{"compound": "disordered RuO2 layer on Ru(0001), with 3.8 OH per nm² (a model of ruthenium's native oxide)", "system": "reaction Hacac → C5H7O2* + H* (by C-H scission; Hacac = acetylacetone (enol)), 1.57 nm² cell", "method": "r²SCAN+rVV10", "remark": "one patch of a glass that a learned potential made", "bond distance of the new H-O bond in the final state [angstrom]": 0.99, "bond distance of the new C-O bond in the final state [angstrom]": 1.44}
{"compound": "NH-terminated TiN(111) (a full NH monolayer on the sites of the next N layer)", "system": "reaction N-H* + RuO4 → N* and (RuO4·H)*, in-plane cell area 0.93 nm²", "method": "r²SCAN+rVV10", "bond distance of the new H-O bond in the final state [angstrom]": 0.98}
{"compound": "NH2-terminated α-cristobalite SiO2(101) (4.9 NH2/nm²)", "system": "reaction aniline → NHPh* + H* (by N-H scission, opening one of the surface's Si-O bonds), in-plane cell area 1.63 nm²", "method": "r²SCAN+rVV10", "remark": "the slab has a lower form; the surface is metastable, as it has a lower form", "bond distance of the new H-O bond in the final state [angstrom]": 0.98, "bond distance of the new N-Si bond in the final state [angstrom]": 1.75}
{"compound": "amorphous Al2O3 with 7.2 OH per nm²", "system": "reaction Si(nBu)(OH)3 → C4H11O3Si* + H* (by O-H scission; Si(nBu)(OH)3 = butyltrihydroxysilane), 1.11 nm² cell", "method": "r²SCAN+rVV10", "remark": "one patch of a glass that a learned potential made; the slab has a lower form", "bond distance of the new H-O bond in the final state [angstrom]": 0.99, "bond distance of the new O-Al bond in the final state [angstrom]": 1.76}